At the HSE06 on r²SCAN geometries level, B-substituted diamond (Fd-3m, B/(B+C) = 3.12%, B content 5.5×10²¹ cm⁻³) (periodic neutral impurities, r2SCAN lattice of the undoped host, spin-orbit coupling neglected) (remark: this method missed its lab check) shows a Drude effective mass for an equal density of holes in the rigid bands of the undoped host of 0.547 m₀ and a rigid-band unscreened plasma energy of the pristine host at equal hole density of 3.74 eV. At the TASK on r²SCAN+rVV10 geometries level, 2H-MoSe2 (P63/mmc) with P on 1% of the Se sites (3.2×10²⁰ cm⁻³) (bulk layered crystal, periodic array of neutral dopants, at the undoped r2SCAN+rVV10 lattice, no spin-orbit coupling) (remark: the same calculation in HSE06 missed its lab check) shows a Drude effective mass for an equal density of holes in the rigid bands of the undoped host of 0.909 m₀ and a rigid-band unscreened plasma energy of the pristine host at equal hole density of 0.700 eV. According to TASK on r²SCAN geometries, Si-doped GaAlAs2 (P-4m2, 1.4×10²¹ cm⁻³, 6.25% of As sites substituted) (ordered alloy, periodically repeated neutral dopants, lattice constants fixed at the undoped r2SCAN values, no SOC) (remark: the same calculation in HSE06 missed its lab check) has a Drude effective mass for an equal density of holes in the rigid bands of the undoped host of 0.503 m₀ and a rigid-band unscreened plasma energy of the pristine host at equal hole density of 1.94 eV. At the LAK on r²SCAN geometries level, 3C-SiC (F-43m) with Be on 3.12% of the Si sites (1.5×10²¹ cm⁻³) (periodic array of neutral dopants, at the undoped r2SCAN lattice, site symmetry 3m, no spin-orbit coupling) (remark: the same calculation in HSE06 missed its lab check; another form is close in energy, and other methods may prefer it) shows a Drude effective mass for an equal density of holes in the rigid bands of the undoped host of 0.710 m₀ and a rigid-band unscreened plasma energy of the pristine host at equal hole density of 1.71 eV. According to LAK on r²SCAN+rVV10 geometries, HfS2 (P-3m1) with P on 5.56% of the S sites (1.7×10²¹ cm⁻³) (bulk layered crystal, periodic array of neutral dopants, at the undoped r2SCAN+rVV10 lattice, no spin-orbit coupling) (remark: the same calculation in HSE06 missed its lab check) has a Drude effective mass for an equal density of holes in the rigid bands of the undoped host of 0.929 m₀ and a rigid-band unscreened plasma energy of the pristine host at equal hole density of 1.57 eV. According to HSE06 on r²SCAN geometries, AlSb (F-43m) with Te replacing 3.12% of the Sb atoms (5.4×10²⁰ cm⁻³) (neutral dopants in a periodic supercell, lattice constants fixed at the undoped r2SCAN+rVV10 values, without SOC) (remark: this method missed its lab check; the sampled k-points may miss some valleys) has an electron optical effective mass (undoped host, same electron concentration, jellium background) of 0.402 m₀ and an unscreened plasma frequency of the undoped host with the same number of electrons in a jellium background of 1.35 eV. At the TASK on r²SCAN geometries level, Se-doped AlP (F-43m, 6.25% of P sites substituted, 1.5×10²¹ cm⁻³) (periodic neutral impurities, r2SCAN lattice of the undoped host, spin-orbit coupling neglected) (remark: the same calculation in HSE06 missed its lab check) shows a rigid-band conductivity effective mass of the pure host at the same free-electron density of 0.439 m₀ and a rigid-band unscreened plasma energy of the pristine host at equal electron density of 2.19 eV. At the r²SCAN level, Zn-doped BAs (F-43m, 3.12% of B sites substituted, 1.1×10²¹ cm⁻³) (periodic neutral impurities, r2SCAN lattice of the undoped host, spin-orbit coupling neglected) (remark: the same calculation in HSE06 missed its lab check) shows a Drude effective mass for an equal density of holes in the rigid bands of the undoped host of 0.347 m₀ and a rigid-band unscreened plasma energy of the pristine host at equal hole density of 2.13 eV.